With PET-MAD-S 1.6 (machine-learned potential), we obtain for a 2D form of Sb2Te2S an alloy formation energy referenced to the corresponding Sb2Te3 and Sb2S3 sheets of 24.99 meV per atom.